DFT (r2SCAN) run on elemental ruthenium (space group P63/mmc), Ti_Ru + C_i defect complex, separated by 4.52 Å, 1 host atom adjacent to both, 6 Ru around C, 96-site supercell finished: relaxation volume difference ΔΩ_rel (pair minus sum of isolated defects) = -0.2 Å³, maximum displacement d_max of the host atoms = 0.12 angstrom, Bader charge on Ti = 1.42 e, minimum Ti-Ru distance = 2.59 angstrom, displacement of Ti from the ideal lattice site = 0.04 angstrom, Bader charge on C = -0.83 e
DFT (r2SCAN) run on CuAl2 (space group I4/mcm), C-N pair (interstitial C and interstitial N), θ phase structure, 96-site supercell, 3.47 Å apart, sharing 1 host neighbour, C beside 5 Al, N beside 4 Al finished: relaxation volume difference ΔΩ_rel (pair minus sum of isolated defects) = -0.6 Å³, maximum displacement d_max of the host atoms = 0.48 angstrom, minimum C-Al distance = 1.93 angstrom, minimum N-Al distance = 1.89 angstrom
DFT (r2SCAN) run on copper (space group Fm-3m), substitutional Ru-Cl pair (both on Cu sites), 2.38 Å pair in a 108-site cell, parent sites 2.53 Å apart, 4 host atoms common to both first shells finished: relaxation volume difference ΔΩ_rel (pair minus sum of isolated defects) = -0.6 Å³, maximum displacement d_max of the host atoms = 0.15 angstrom, Bader charge on Ru = -0.15 e, minimum Ru-Cu distance = 2.56 angstrom, displacement of Ru from the ideal lattice site = 0.03 angstrom, Bader charge on Cl = -0.58 e
DFT (r2SCAN) run on Al (space group Fm-3m), O-S pair (interstitial O and S off-centre on a vacant Al site), 108-site supercell, 2.94 Å apart, sharing 1 host neighbour, O beside 4 Al, S beside 3 Al finished: relaxation volume difference ΔΩ_rel (pair minus sum of isolated defects) = 0.4 Å³, maximum displacement d_max of the host atoms = 0.20 angstrom, Bader charge on O = -1.85 e, minimum O-Al distance = 1.87 angstrom, Bader charge on S = -1.75 e, minimum S-Al distance = 2.37 angstrom
DFT (r2SCAN) run on iridium (space group Fm-3m), Ti–Ti solute pair (both atoms on Ir lattice sites), 3.81 Å pair in a 108-site cell, parent sites 3.85 Å apart, 4 host atoms common to both first shells finished: relaxation volume difference ΔΩ_rel (pair minus sum of isolated defects) = 0.1 Å³, maximum displacement d_max of the host atoms = 0.03 angstrom, Bader charge on Ti = 1.59 e, minimum Ti-Ir distance = 2.70 angstrom, displacement of Ti from the ideal lattice site = 0.02 angstrom